r2SCAN+rVV10 run on a shorted capacitor of wurtzite Zn0.67Mg0.33O (0001) between C-ended TiC(111) electrodes, 8 cation planes thick, ordered alloy with zigzag chains of the rarer cation, rock-salt TiC strained to fit the film, single domain, at the interface that the polarization points away from (remark: not checked against measurements; the electrode is strained by up to 6.1%; an electrode reconstructed; an interface reacted; the film reconstructed here) finished: areal density of contacts from the film's Zn to the electrode's Ti = 3.7 per nm², shortest length of contacts from the film's Zn to the electrode's Ti = 2.80 Å, mean length of contacts from the film's Zn to the electrode's Ti = 2.80 Å